PET-OMat-S (machine-learned potential) predicts that CrN5Ta3V in R3m has a lowest zone-center optical phonon frequency (negative if imaginary) of 59.57 1/cm.